Computed values

Compound; Space group; Theory; Remark; Surface energy [J/m²]
SmAuPb (11-24); #194; DFT (r2SCAN); perhaps lowered by a distortion; 0.7